First-principles data

DFT-HSE06 predicts that Cl substituting for S (4-fold site) in NaAsS2 (space group Cc) (1 in 16) (remark: doubtful: it includes the strain energy of another functional's geometry) has a ΔE$_{sub}$ of 0.1 eV. DFT (LDA) predicts that Si4CSn2Ge (space group Cm) has a cell volume per atom of 20 A^3/atom. DFT-r2SCAN predicts that FeCo$_{4}$Ni$_{8}$(1 1 0) surface (space group C2/m, monoclinic) (9.5 Å slab) has a N(E) within ~0.2 eV of E$_{F}$ of 0.882 states/eV per atom, a spin polarization near the Fermi level of -67.18 % and a maximum local spin moment of 3.137 Bohr magnetons. DFT-PBEsol gives Ag$_{3}$Al(1 0 0) surface (space group C2/m, monoclinic) (8.0 Å slab) a calculated energy band gap of 0.0 eV. DFT (LDA) predicts that the (110) surface of Ta5Mo4 (space group I4/mmm) (20.4 Å film) has a N(E) within ~0.2 eV of E$_{F}$ of 0.750 states/eV per atom. MS-PBEl predicts that Heusler Co$_{2}$MnGa has a N(E) within ~0.4 eV of E$_{F}$ of 0.702 states/eV per atom, a spin polarization near the Fermi level of 37.70 % and a maximum local spin moment of 2.800 Bohr magnetons. Measurements on it find an ordered moment of 3 μB (L21, for Mn). vdW-DF2 gives the (1 1 0) surface of sodium aluminum tetrafluoride (NaAlF$_{4}$) (space group Cmcm, orthorhombic) (3.5 Å slab) a calculated minimum direct band gap of 5.777 eV. DFT-PBEsol predicts that a Sb substitutional on S (site 2 of 3) in Zn$_{6}$S$_{3}$Se$_{2}$Te (space group Cm, monoclinic) (1/9 substitution) (remark: doubtful) has a ΔE$_{sub}$ of 2.6 eV. DFT-HSE06 gives a Ga substitutional on In (site 2 of 3) in Ba$_{2}$AgZn$_{3}$In$_{4}$ (space group C222, orthorhombic) (1/12 substitution) a N(E) within ~0.4 eV of E$_{F}$ of 0.459 states/eV per atom. DFT-HSE06 predicts that a (010) thin film of LaNi$_{2}$Zn$_{5}$ (thickness ≈ 7 Å, indices referred to the ordered cell, Cd substituted for the outermost Zn) (remark: doubtful) has a N(E) within ~0.2 eV of E$_{F}$ of 0.496 states/eV per atom. DFT-PBEsol gives LaTaN$_{2}$O (space group P2$_{1}$/m, monoclinic) an average electron effective mass of 0.90 mₑ. DFT-PBEsol predicts that a neutral vacancy on the In sublattice (site 2 of 4) in In$_{9}$SnBi$_{2}$ (space group P4/mmm, tetragonal) (24-atom supercell) has a N(E) within ~0.4 eV of E$_{F}$ of 0.522 states/eV per atom. PET-MAD-S 1.6 (machine-learned potential) predicts that AgCu (space group P4/nmm, tetragonal) has an E$_{f}$ of 0.1 eV/atom. AM05 predicts that a neutral Ga vacancy in Ga2AlSb3 (space group Cm) (36-atom cell, from the pure elements) (remark: doubtful: it includes the strain energy of another functional's geometry) has a defect formation enthalpy ΔH$_{f}$ of 2.1 eV. MS-B86bl gives Ag$_{2}$Te$_{3}$(0 0 1) surface (space group Immm, orthorhombic) (9.9 Å slab) (remark: doubtful) a N(E) within ~0.2 eV of E$_{F}$ of 0.220 states/eV per atom. DFT-PBEsol predicts that a neutral Hf vacancy (site 1 of 2) in Hf3TiN2 (space group Amm2) (24-atom cell) has a N(E) within ~0.4 eV of E$_{F}$ of 0.561 states/eV per atom. DFT (LDA) gives a neutral F self-interstitial in NbVF$_{6}$ (space group Fm-3m, cubic) (32-atom supercell) (remark: not the ground state) a N(E) within ~0.4 eV of E$_{F}$ of 0.647 states/eV per atom, a spin polarization near the Fermi level of -35.26 %, a net spin magnetisation per cell of 9.001 Bohr magnetons and a maximum local spin moment of 2.362 Bohr magnetons. r2SCAN+D3(BJ) predicts that a Co substitutional on W in 2H-tungsten(IV) sulfide (1/8 substitution) (remark: doubtful) has a net spin magnetisation per cell of 3.001 Bohr magnetons. DFT-PBEsol predicts that Ba$_{4}$LaSn$_{3}$O$_{12}$ (space group Im-3m, cubic) has a N(E) within ~0.4 eV of E$_{F}$ of 0.621 states/eV per atom. DFT-PBEsol gives Sc$_{4}$PtPd$_{2}$Zn (space group C2/m, monoclinic) a calculated energy band gap of 0.0 eV. PET-OMAD-S (machine-learned potential) gives Si$_{5}$Ge$_{3}$SnC (space group Cm, monoclinic) a speed of sound (longitudinal, polycrystalline) of 5.988 km/s, an isotropic aggregate V$_{S}$ of 3.380 km/s and a Debye temperature from elastic constants of 414.9 K. DFT-r2SCAN predicts that Ba2CaB2S6 (space group C2/m) has an average electron effective mass of 0.82 mₑ. MACE-MPA-0 (machine-learned potential) gives ZnCdAs$_{2}$O$_{7}$ (space group P1, triclinic) (remark: doubtful: the cell and its end members may not have kept one structure) an enthalpy of mixing ΔH$_{mix}$ from the P-1 end members Zn$_{2}$As$_{2}$O$_{7}$ and Cd$_{2}$As$_{2}$O$_{7}$ of 0.003 meV atom⁻¹. DFT-r2SCAN gives a neutral Tl vacancy in TlTaF6 (space group R-3) (32-atom cell, from the pure elements) (remark: doubtful: it includes the strain energy of another functional's geometry) a defect formation enthalpy ΔH$_{f}$ of 4.8 eV.